According to PBEsol ΔSCF on r²SCAN+rVV10 geometries, a C atom (bonded to 2 H and 2 C; one of 2 alike) of intact adsorbed butanal on dried amorphous SiO2, with strained, exposed Si and 1.4 free OH per nm² (coverage 0.69 per nm²) (remark: its lab check passed, but had no case like this; one small patch, and a learned potential made the glass; the surface is metastable, as it has a lower form; at best metastable, as a reacted form is lower) has a C 1s core-level binding energy (CLBE, from the surface's pre-adsorption vacuum level, aligned to one measured peak) of 291.86 eV. According to r²SCAN ΔSCF on r²SCAN+rVV10 geometries, a C atom (bonded to 2 H and 2 C; one of 2 alike) of intact adsorbed tricarbonyl(1,3-cyclohexadiene)ruthenium on bare Ru(0001) (coverage 0.99 per nm²) (remark: its lab check passed, but had no case like this; at best metastable, as a reacted form is lower; a charge-transfer final state, so the main line may lie higher) has a C 1s BE (vs. E_F, one-point calibration to experiment) of 284.68 eV. At the RPBE ΔSCF on r²SCAN+rVV10 geometries level, a C atom (in C4H4S; bonded to H and 2 C, and to Mo of the surface; C-C 1.43 to 1.44 Å, C-surface Mo 2.25 Å) of reacted thiophene (rearranged) on bare Mo(110) surface (0.89 nm⁻² coverage) (remark: its lab check passed, but had no case like this; other products may be lower) shows a C 1s BE (vs. E_F, one-point calibration to experiment) of 284.27 eV. According to RPBE ΔSCF on r²SCAN+rVV10 geometries, a C atom (bonded to 3 H and C) of gaseous trichloro(propyl)silane (Si(nPr)Cl3) (molecule in vacuo) has a C 1s binding energy (referenced to the vacuum level, calibrated to one measured line) of 290.74 eV and a C 1s chemical shift referenced to the carbon atom bonded to 4 H in the free CH₄ molecule of -0.11 eV. At the r²SCAN ΔSCF on r²SCAN+rVV10 geometries level, a C atom (bonded to H and 2 C, and to Si of the surface; one of 2 alike) of intact adsorbed MgCp2 on bare Si(100), with buckled dimers (p(2×2)) (coverage 0.85 per nm²) (remark: its lab check passed, but had no case like this; partly dissociated, with a bond stretched by over 18%) shows a C 1s core-level binding energy (CLBE, from the surface's pre-adsorption vacuum level, aligned to one measured peak) of 289.90 eV. According to RPBE ΔSCF on r²SCAN+rVV10 geometries, a C atom (bonded to 2 H, O and C) of intact adsorbed EtOH on bare Rh(111) surface (1.01 nm⁻² coverage) has a C 1s BE (vs. E_F, one-point calibration to experiment) of 286.18 eV. According to RPBE ΔSCF on r²SCAN+rVV10 geometries, a C atom (in C4H10Ga; bonded to 2 H, C and Ga, and to Ti of the surface) of reacted GaEt3 (split into C4H10Ga (on Si and Ti) and C2H5 (on Si and Ti)) on bare C54-TiSi2(001) (coverage 0.64 per nm²) (remark: its lab check passed, but had no case like this; the thin slab distorts; the surface is metastable, as it has a lower form; other products may be lower) has a C 1s BE (vs. E_F, one-point calibration to experiment) of 284.59 eV. According to r²SCAN ΔSCF on r²SCAN+rVV10 geometries, a C atom (in C14H17Ru; bonded to H and C, and to 2 Ir of the surface) of reacted Ru(EtCp)2 (split into C14H17Ru (on Ir) and H (on Ir)) on bare Ir(111) surface (0.98 nm⁻² coverage) (remark: its lab check passed, but had no case like this; other products may be lower) has a C 1s BE (vs. E_F, one-point calibration to experiment) of 283.64 eV. According to HSE06 ΔSCF on r²SCAN+rVV10 geometries, a C atom (bonded to 3 H and Ga; C-Ga 1.96 Å) of intact adsorbed GaMe3 on clean m-HfO₂(1̄11) (0.76 nm⁻² coverage) (remark: its lab check passed, but had no case like this) has a C 1s core-level binding energy (CLBE, from the surface's pre-adsorption vacuum level, aligned to one measured peak) of 288.37 eV. According to r²SCAN ΔSCF on r²SCAN+rVV10 geometries, a C atom (in CH3Al; bonded to 3 H and Al) of the adsorbed product of the step O-H* + O-AlMe2* → (O)2AlMe* + CH4 (earlier: AlMe3 monomer binds at O-H and loses Me as CH4) on (0001)-oriented α-Al₂O₃ with its surface hydroxylated to 15.3 bridging OH per nm² (0.73 nm⁻² coverage) (remark: its lab check passed, but had no case like this; the product may have lower forms) has a C 1s core-level binding energy (CLBE, from the surface's pre-adsorption vacuum level, aligned to one measured peak) of 288.12 eV. According to RPBE ΔSCF on r²SCAN+rVV10 geometries, a C atom (bonded to H, 2 C and Ru, and to Ru of the surface; one of 2 alike) of intact adsorbed RuCp2 on bare RuAl(110) (coverage 1.00 per nm²) (remark: its lab check passed, but had no case like this; at best metastable, as a reacted form is lower) has a C 1s BE (vs. E_F, one-point calibration to experiment) of 284.87 eV. At the r²SCAN ΔSCF on r²SCAN+rVV10 geometries level, a C atom (in C6H18HfN3; bonded to 3 H and N; one of 6 alike) of the adsorbed product of the step Hf(NMe2)4 → Hf(NMe2)3* + NMe2* on bare anatase TiO2(101) (coverage 0.86 per nm²) (remark: its lab check passed, but had no case like this; the product may have lower forms) shows a C 1s core-level binding energy (CLBE, from the surface's pre-adsorption vacuum level, aligned to one measured peak) of 290.72 eV. At the HSE06 ΔSCF on r²SCAN+rVV10 geometries level, a C atom (bonded to 2 C and N) of intact adsorbed aniline on clean m-ZrO₂(1̄11) (0.75 nm⁻² coverage) (remark: its lab check passed, but had no case like this) shows a C 1s core-level binding energy (CLBE, from the surface's pre-adsorption vacuum level, aligned to one measured peak) of 291.31 eV. At the PBEsol ΔSCF on r²SCAN+rVV10 geometries level, a C atom (in C6H6N; bonded to H and 2 C; one of 4 alike) of the adsorbed product of the step aniline → NHPh* + H* (aniline dissociates at a bond to H) on bare Cu(111) surface (1.14 nm⁻² coverage) (remark: its lab check passed, but had no case like this; the product may have lower forms) shows a C 1s BE (vs. E_F, one-point calibration to experiment) of 284.19 eV. At the PBEsol ΔSCF on r²SCAN+rVV10 geometries level, a C atom (bonded to 2 H, C and Al; one of 2 alike) of intact adsorbed AlEt3 on bare NiAl(110) (coverage 1.08 per nm²) (remark: its lab check passed, but had no case like this) shows a C 1s BE (vs. E_F, one-point calibration to experiment) of 283.05 eV.